First-principles data

Formula & Symmetry & measured & Method & Shear modulus [GPa] & Young's modulus [GPa] & Poisson ratio & Density [g/cm³] & Hydrostatic bulk modulus [GPa] & Universal anisotropy index \\
\hline
Ba-Zn-Sn-Bi compound BaZn$_{2}$SnBi & P4/nmm, No. 129 & - & r2SCAN+rVV10 & 26.7 & 68.2 & 0.28 & 7.45 & 51.3 & 0.32 \\
vanadium oxide (V$_{3}$O$_{5}$) & P$\bar{1}$, No. 2 & V3O5 (Magnéli phase, P2/c): density 4.76 g/cm³; V3O5 (phase not stated): bulk modulus 269 GPa (single crystal, isothermal, linear P-V fit to 5.5 GPa, static compression) & r2SCAN+U & 92.3 & 242 & 0.31 & 4.69 & 210 & 0.24 \\
C$_{11}$H$_{7}$Co$_{2}$N$_{3}$O$_{7}$ & P$\bar{1}$, No. 2 & - & r2SCAN+rVV10 & 20.6 & 53.1 & 0.29 & 2.31 & 31.5 & 3.4 \\
Sc-Rh-In compound Sc$_{5}$Rh$_{2}$In$_{4}$ & Pbam, No. 55 & - & r2SCAN & 48.4 & 123 & 0.27 & 6.56 & 88.2 & 0.21 \\
Mg2NiRh2PdZn2 & P-4m2 & - & r2SCAN & 66.7 & 174 & 0.30 & 8.33 & 146 & 0.75 \\
Sc-Mg-Ru compound Sc$_{3}$Mg$_{2}$Ru & Cmmm, No. 65 & - & r2SCAN & 37.8 & 95.4 & 0.26 & 3.78 & 64.5 & 1.1 \\
C$_{4}$H$_{10}$Cu$_{2}$I$_{2}$N$_{2}$ & C2/c, No. 15 & - & r2SCAN+rVV10 & 10.1 & 25.2 & 0.25 & 3.39 & 13.9 & 1.1 \\
C20H28S4 & P-1 & - & r2SCAN+rVV10 & 5.7 & 14.5 & 0.28 & 1.38 & 10.6 & 1.5 \\
calcium nickel gold silicide (CaNiAuSi$_{2}$) & I$\bar{4}$m2, No. 119 & - & r2SCAN & 49.1 & 129 & 0.31 & 6.89 & 111 & 0.37 \\
potassium selenide (KSe$_{3}$) & C2, No. 5 & - & r2SCAN+rVV10 & 5.6 & 14.8 & 0.32 & 3.77 & 12.4 & 3.8 \\
Ti3Cu3N & Fd-3m & - & r2SCAN & 82.6 & 215 & 0.30 & 6.67 & 178 & 0.08 \\
Ti-Pt compound Ti$_{2}$Pt & I4/mmm, No. 139 & - & r2SCAN & 78.7 & 205 & 0.30 & 10.1 & 173 & 0.35 \\